Computed values

| Formula | Symmetry | Case | Functional | Remark | Result |
|---|---|---|---|---|---|
| clean Si(001)-2x1 with its in-plane lattice constant changed by +1.5% | - | reaction Pb (adatom) + Si (top layer) → Pb (top layer) + Si (adatom) (an adatom's exchange into the top layer), surface supercell of 2.44 nm² | rev-vdW-DF2//r2SCAN+rVV10 | not checked against measurements; a bare dimer is flat rather than buckled in some state; on this stretched face a flat dimer may be lower | energy of reaction 0.41 eV; reaction energy for forming the product at the most favourable site found 0.24 eV |
| amorphous indium gallium zinc oxide with an atomic ratio of In:Ga:Zn = 2:1:1 | - | O atom (bonded to 1 In, 1 Ga and 2 Zn at 1.85 to 2.18 Å), defect-free, melt-quenched sample 8 | r2SCAN | such values missed their lab check; a learned potential made the glass; the sign means little, as η is near 1 | C_Q(¹⁷O) 3.88 MHz; electric field gradient asymmetry parameter 0.98 |
| N2O* → N2* + O* on Ir(111) precovered with 7.8 CO/nm² | - | A = 1.03 nm² | optB88-vdW//rev-vdW-DF2 | the same calculation in rev-vdW-DF2 missed its lab check on clean surfaces' barriers; the top lies below the separated reactants or products | Ea,rev (from separately adsorbed products) 2.06 eV; ETS relative to the gas-phase reactant -0.22 eV; transition-state destabilisation relative to the clean surface, both energies referenced to the gas (positive = less stable) 0.35 eV |
| α-cristobalite SiO2(101) surface with a single-silanol density of 4.9 nm⁻² | - | reaction O-SiH2(NEt2)* + O3 → O-SiH2(NEtCHMe-OOOH)* (oxidant's insertion; following O-H* + SiH2(NEt2)2 → O-SiH2(NEt2)* + HNEt2; the grafted Si is bonded to one O of the surface), surface supercell of 1.63 nm² | HSE06-D3(BJ)//r2SCAN+rVV10 | not checked against measurements; an electron probably moves on adsorption; the surface has already gained unpaired spins | E_ads of the unreacted molecule (negative = bound) -0.10 eV |
| non-crystalline Ga-Zn oxide of metal composition Ga:Zn = 1:2 | - | Ga atom (with a share of the trapped electrons; neighbours O at 1.94, 1.94 and 2.02 Å; nearest metal Zn at 2.43 Å; 1.6 Å from the defect) at an O vacancy holding one H (charge -1; as H on metal; the missing O was bonded to 1 Ga and 2 Zn; nearest metals Zn at 1.5 Å, Ga at 1.6 Å, Zn at 1.9 Å, Ga at 3.2 Å and Zn at 3.2 Å) | r2SCAN ΔSCF | not checked against measurements; a learned potential made the glass; metals trap two of the electrons, and in HSE06 such forms are almost never as stable as charge +1; without the cell's charged background, about 0.2 eV higher per unit of positive charge | core-electron binding energy shift ΔCEBE of Ga 2p from the Ga mean in the defect-free film -0.62 eV |
| rutile GeO2 | P42/mnm | Zn on Ge's site, charge -1, spin 1/2, about D2h symmetry, nucleus: Zn with 6 O at 1.95 to 2.02 Å, part of the defect and with the most spin | r2SCAN on HSE06 geometries | - | CQ(⁶⁷Zn) -37.6 MHz; spin density integrated over the atom's Voronoi cell 0.188 electrons |
| OZn | P63mc, no. 186 | wurtzite, uniaxial compression along [2-1-10], all other stress components relaxed | r2SCAN | - | lateral strain normal to both the load axis and [0001] at 0.8% axial compression 0.4 %; lateral strain normal to both the load axis and [0001] at 2% axial compression 0.9 %; lateral strain normal to both the load axis and [0001] at 4% axial compression 1.8 %; lateral strain normal to both the load axis and [0001] at 6% axial compression 2.6 %; lateral strain normal to both the load axis and [0001] at 8% axial compression 3.4 %; lateral strain normal to both the load axis and [0001] at 10% axial compression 4.2 % |
| ZrSSe/SnS2 stack with the upper layer slid 5/6 of the long diagonal away from AbC CaB stacking, ZrSSe uppermost in S-Zr-Se order from the bottom | - | sites lettered from the bottom, anions upper-case, strained to a shared lattice, AbC AbC at 1/3 | r2SCAN+rVV10 | not checked against measurements | relative energy with respect to AbC AbC stacking 51.16 meV per unit cell; spacing of the atomic planes bounding the van der Waals gap 3.410 Å; electrostatic potential difference (vacuum above minus vacuum below) -97.9 mV |
| rearranged fluorinated hex-La2O3(0001) with F, F-substituted at 5.0 O per nm² (2 F per O) | - | reaction O(surface) + 2 HF(g) → 2 F(surface) + H2O(g), cell area 1.20 nm² | RPBE//r2SCAN+rVV10 | not checked against measurements | cumulative average reaction energy up to this coverage, starting from zero -1.82 eV; mean ΔE_rxn from 3.3 nm⁻² up to this coverage -2.13 eV |
| beta-CSi | - | Co_{Si} defect, net magnetization 0 μB (q = +1), 1 μB (q = 0) | r2SCAN + one-dimensional multiphonon theory with HSE06 coupling | such values missed their lab check badly, and real capture can be far faster | hole capture cross-section σp at 300 K via direct multiphonon emission, defect charge q = 0 before capture 7.8e-18 cm² |
| gas-phase addition reaction of OsO4 with HBr giving OsO3(OH)Br | - | - | ωB97X-D3(BJ) | - | Hirshfeld charge of the osmium atom in the product 0.89 e |
| splitting of chemisorbed COOH into adsorbed CO2 and a hydrogen adatom on Al-terminated NiAl(100) | - | - | harmonic transition-state theory on rev-vdW-DF2 | this method missed its lab check on barriers | log10 of the forward rate constant in s⁻¹ at 200 °C 6.3; log10 of the forward rate constant in s⁻¹ at 300 °C 7.4; log10 of the forward rate constant in s⁻¹ at 400 °C 8.2; log10(k_rev/s⁻¹) at 300 °C, per site at unit coverages -2.5 |
| solid Ru(C15H19)2 (C15H19 has SMILES CC(C)c1c[c-](C(C)C)c2ccccc12) | - | molecular crystal, sp. gr. P21/c, Z(primitive) = 4, assumed isotypic with the Fe analogue | r2SCAN-D4//rev-vdW-DF2 | the same calculation in rev-vdW-DF2 missed its lab check on differences between like compounds | energy of sublimation in the static-lattice approximation 129.4 kJ mol⁻¹; latent heat of sublimation at 298 K, estimated by subtracting 2RT from the static energy 124.5 kJ mol⁻¹; D4 dispersion contribution to the static sublimation energy 98.7 kJ mol⁻¹ |
| amorphous Ga-Zn oxide (Ga:Zn = 5:1) | - | Zn atom (bonded to 4 O; to 5 O without the defect; 2.11 Å from the defect) at an O vacancy (charge +2; the missing O was bonded to 2 Ga and 1 Zn; nearest metals Zn at 2.1 Å, Ga at 2.4 Å, Ga at 2.6 Å, Ga at 2.9 Å and Ga at 3.2 Å) | r2SCAN | not checked against measurements; a learned potential made the glass; without the cell's charged background, about 0.2 eV higher per unit of positive charge; with the core hole its sign may differ | initial-state Zn 1s core-level binding energy shift relative to the Zn average in the defect-free film 0.56 eV; Zn 1s binding energy shift in the initial-state approximation, relative to the same atom without the defect 0.62 eV |
| monoclinic O2Zr | - | Ga_{Zr}-Ta_{Zr} complex, ground-state structure at each charge state q | DD-r2SCAN | not checked against measurements | lowest principal value of the force dipole tensor at defect charge q = 0 (positive when it dilates the crystal) -16.7 eV; P2 (q = 0), elastic dipole tensor eigenvalue with P1 ≤ P2 ≤ P3 (positive for expansion) -10.2 eV; maximum eigenvalue of the elastic dipole tensor Pij for q = 0 (positive = expansive) -3.8 eV |
| aqueous HF + Ge(OH)3-OGe(OH)3 (GeO2 cluster model), fourth transition state of Ge-O bond cleavage | - | 1 further explicit water, etchant at 1 mol/L, associative path; at this point: Ge-O breaks | ωB97M-V/SMD//B3LYP-D4 | - | WBI(Ge–O_leaving) 0.11; IAO charge on the central Ge atom 1.82 e; partial charge on the leaving oxygen from intrinsic atomic orbital analysis -0.84 e |
| monoclinic Ga2O3 | - | Ca_{Ga}-Va_{O} complex, CN(O site) = 3 Ga at 1.91 Å on average, CN(Ga site) = 6 O at 2.00 Å on average, total moment 1 μ_B in the +2 charge state and 0 μ_B in the +1 charge state, using the metastable structure of the +2 charge state | HISS | this method missed its lab check | (+2/+1) thermodynamic transition level above the valence band edge 0.85 eV; (+2/+1) thermodynamic transition level below the conduction band edge 4.54 eV |
| α-Al2O3 | - | Te_{O} defect, net magnetization 0 μB (q = 0), 1 μB (q = -1) | DD-r2SCAN | one charge is never the lowest (negative U); from an extrapolated curve; such values missed their lab check | lattice relaxation energy in charge state -1, starting from the relaxed structure of charge state 0 3.49 eV |
| clean Y2O3(111) surface of the bixbyite phase | - | ligand transfer O* + PCl3 → O-PCl2* + Cl*, which hands Cl to a top Y atom (originally bonded to 5 O), cell area 1.94 nm² | r2SCAN+rVV10 | - | zero-point correction to the activation barrier from the adsorbed state -0.01 eV; zero-point contribution to the energy of the transition state above the separated reactants 0.01 eV; zero-point correction to the adsorption energy before reaction 0.03 eV |
| Ni thermal ALD on the Ni(111) surface with sequential Ni(dmap)2, O2 and H2 pulses | - | doses: 10 Pa for 2 s then 100 Pa for 10 s then 100 Pa for 10 s, with 5 s purges, dmap: 1-dimethylamino-2-propoxide | a mean-field microkinetic model on rev-vdW-DF2 (worse than guessing on published processes) | this model missed its lab check; may miss an oxide, with no Hubbard U; the model has no sink for the precursor's carbon, so any that stays limits growth; self-limited growth | net Ni growth per cycle at 100 °C 2.0 atoms/nm²; net Ni growth per cycle at 200 °C 16 atoms/nm²; net Ni growth per cycle at 300 °C 27 atoms/nm² |
| dissociation of adsorbed (CH3)2NNH2 to adsorbed N(CH3)2 and NH2 on the Rh(111) surface with NH preadsorbed at a coverage of 7.9 nm⁻² | - | A = 1.01 nm² | harmonic transition-state theory on RPBE//rev-vdW-DF2 | the layer rearranges into a higher form than its reference, and a lower one may exist; may be too fast, as any rise to the separated fragments isn't counted | log10 of the forward rate constant in s⁻¹ at 200 °C -14.0; log10 of the forward rate constant in s⁻¹ at 300 °C -9.7; log10 of the forward rate constant in s⁻¹ at 400 °C -6.6; base-10 logarithm of the reaction probability per incident gas molecule at 300 °C, if not blocked by the layer -27.0 |
| clean (111) surface of silver | - | C atom (in C2H5; bonded to 3 H and C) of the adsorbed product of the step ZnEt2 → ZnEt* + Et*, at a coverage of 0.87/nm² | r2SCAN ΔSCF on r2SCAN+rVV10 geometries | its lab check passed, but had no case like this; the product may have lower forms | EB(C 1s) (EF = 0, calibrated to one experimental line) 284.13 eV |
| dissociation of adsorbed CoCl2 into adsorbed CoCl and Cl on CH3CH(CH2)CH3-precovered Al/Co-terminated CoAl(110) (3.3 CH3CH(CH2)CH3/nm²) | - | A = 0.91 nm² | rev-vdW-DF2 | this method puts whole depositions too far uphill | reaction energy at infinite separation of the adsorbed species -1.04 eV |
| β-N4Si3 | - | Hf_{Si}-Hf_{Si} complex, charge 0, atom: N with 1 Si at 1.67 Å and 2 Hf at 1.98 Å, 2.0 Å from the defect | r2SCAN | - | ground-state q_Bader(N) -1.89 e; change in N Bader charge relative to the perfect crystal 0.42 e |